First-principles data

Compound, Case, Theory, Remark, Thermochemical onset at 0 K [eV]
reaction SiClBrI2(g) + e⁻ → SiClBrI⁺(g) + I(g) + 2e⁻, -, r2SCAN-D4//ωB97X-D3(BJ), not checked against measurements, 10.44
neutral loss of NH2 on electron ionization of gaseous IrCl3(NH2) (products: IrCl3⁺ + NH2 + 2 e⁻), -, B2GP-PLYP-D3(BJ)//ωB97X-D3(BJ), not checked against measurements; spin-contaminated; a ground state's spin is unsure, 11.78
gas-phase dissociative ionization e⁻ + Hhfac → CF3CCHC(O)CF3⁺ (rearranged) + OH + 2 e⁻, parent molecule: hexafluoroacetylacetone (enol), r2SCAN-D4//ωB97X-D3(BJ), -, 13.41
the gas-phase dissociative electron attachment e⁻ + InMe(SH) → In(SH) + CH3⁻, -, r2SCAN-D4//ωB97X-D3(BJ), not checked against measurements, 0.94
fragmentation of gaseous ZrF3(OH) into ZrF3 and OH⁻ upon electron capture, -, PBE0-D3(BJ)//ωB97X-D3(BJ), not checked against measurements, 3.81
gas-phase dissociative ionization e⁻ + InMePh → InMe + Ph⁺ + 2 e⁻, -, PBE0-D3(BJ)//ωB97X-D3(BJ), not checked against measurements, 9.78
the gas-phase dissociative ionization e⁻ + Si(SiMe3)F3 → Si(SiMe3)F2⁺ + F + 2 e⁻, -, PBE0-D3(BJ)//ωB97X-D3(BJ), not checked against measurements, 13.39
reaction SnHI3(g) + e⁻ → SnHI2⁺(g) + I(g) + 2e⁻, -, ωB97M-V//ωB97X-D3(BJ), not checked against measurements, 10.03
the gas-phase dissociative ionization e⁻ + PdOBr → PdBr + O⁺ + 2 e⁻, -, CCSD(T)//ωB97X-D3(BJ), not checked against measurements, 16.02
reaction NSi2H6(g) + e⁻ → SiH3NSiH2⁺(g) + H(g) + 2e⁻, parent molecule: disilylaminyl radical, ωB97M-V//ωB97X-D3(BJ), not checked against measurements, 10.54
gas-phase ion-pair formation e⁻ + BCl3(NCMe) → BCl2(NCMe)⁺ + Cl⁻ + e⁻, NCMe: acetonitrile, r2SCAN-D4//ωB97X-D3(BJ), not checked against measurements, 6.39
F⁺ fragment ion production via e⁻ + SbH2F → SbH2 + F⁺ + 2e⁻ in the gas phase, -, CCSD(T)//ωB97X-D3(BJ), not checked against measurements, 21.69
fragmentation of gaseous Te(OH)2 into Te(OH) and OH⁻ upon electron capture, -, r2SCAN-D4//ωB97X-D3(BJ), not checked against measurements, 1.16
the gas-phase ion-pair formation e⁻ + Si(OH)(OEt)2 → Si(OEt)2⁺ + OH⁻ + e⁻, -, r2SCAN-D4//ωB97X-D3(BJ), not checked against measurements, 9.94
gas-phase dissociative electron attachment e⁻ + Hf(OMe)4(NCMe) → Hf(OMe)3(NCMe) + OCH3⁻, NCMe: acetonitrile, r2SCAN-D4//ωB97X-D3(BJ), not checked against measurements, 2.53
electron-induced dipolar dissociation of gaseous AuBr2 into Br⁻ and AuBr⁺, -, PBE0-D3(BJ)//ωB97X-D3(BJ), not checked against measurements, 8.82
gas-phase dissociative ionization e⁻ + tBuNHNH2 → (CH3)3CNNH2 + H⁺ + 2 e⁻, parent molecule: tert-butylhydrazine, CCSD(T)//ωB97X-D3(BJ), -, 17.01
the gas-phase dissociative electron attachment e⁻ + IrI(CO)2 → Ir(CO)2 + I⁻, -, CCSD(T)//ωB97X-D3(BJ), not checked against measurements, -0.12
the gas-phase dissociative ionization e⁻ + AlEt2Cl → AlEt2 + Cl⁺ + 2 e⁻, -, PBE0-D3(BJ)//ωB97X-D3(BJ), not checked against measurements, 18.11
gas-phase ion-pair formation e⁻ + GeH2(NMe2) → GeH2⁻ + NMe2⁺ + e⁻, -, B2GP-PLYP-D3(BJ)//ωB97X-D3(BJ), "not checked against measurements; a ground state's spin is unsure; the ion is taken intact, though it has a lower isomer", 9.97
dissociative electron capture by gaseous SiCl3(NH2) to give SiCl2(NH2)⁻ and atomic chlorine, -, PBE0-D3(BJ)//ωB97X-D3(BJ), not checked against measurements, 2.54
gas-phase dissociative electron attachment e⁻ + SnEt3 → SnEt2⁻ + C2H5, -, r2SCAN-D4//ωB97X-D3(BJ), not checked against measurements, 0.48
fragmentation of gaseous HfCl3(OH) into HfCl3 and OH⁻ upon electron capture, -, r2SCAN-D4//ωB97X-D3(BJ), not checked against measurements, 4.06
gas-phase dissociative ionization e⁻ + InMe(SiH3) → In(SiH3) + CH3⁺ + 2 e⁻, -, r2SCAN-D4//ωB97X-D3(BJ), not checked against measurements, 11.39
gas-phase dissociative ionization e⁻ + ZrCl(NMe2) → Zr(NMe2) + Cl⁺ + 2 e⁻, -, r2SCAN-D4//ωB97X-D3(BJ), not checked against measurements; a ground state's spin is unsure, 18.53
gas-phase ion-pair formation e⁻ + Ga(vinyl)2 → Ga(vinyl)⁺ + C2H3⁻ + e⁻, -, ωB97M-V//ωB97X-D3(BJ), not checked against measurements, 8.89
gas-phase dissociative electron attachment e⁻ + BMeBr2 → BBr2⁻ + CH3, -, PBE0-D3(BJ)//ωB97X-D3(BJ), not checked against measurements, 2.92
gas-phase DEA reaction e⁻ + TiO → Ti + O⁻, -, ωB97M-V//ωB97X-D3(BJ), "not checked against measurements; unsure, as CCSD(T) disagrees; a ground state's spin is unsure", 5.03
O⁺ fragment ion production via e⁻ + OsO4 → OsO3 + O⁺ + 2e⁻ in the gas phase, -, CCSD(T)//ωB97X-D3(BJ), not checked against measurements; some of this molecule's thresholds have a large triples correction, 17.94
the gas-phase dissociative ionization e⁻ + Si(GeH3)F3 → Si(GeH3)F2 + F⁺ + 2 e⁻, -, CCSD(T)//ωB97X-D3(BJ), not checked against measurements, 24.21
the gas-phase dissociative electron attachment e⁻ + guan → (CH3)2CHNC(N(CH3)2)NC(CH3)2⁻ + H, "parent molecule: the neutral radical of the N,N'-diisopropyl-2-dimethylamidoguanidinato ligand", PBE0-D3(BJ)//ωB97X-D3(BJ), not checked against measurements, 1.37
neutral loss of NH2 on electron ionization of gaseous SiH(NH2) (products: SiH⁺ + NH2 + 2 e⁻), -, r2SCAN-D4//ωB97X-D3(BJ), not checked against measurements, 12.55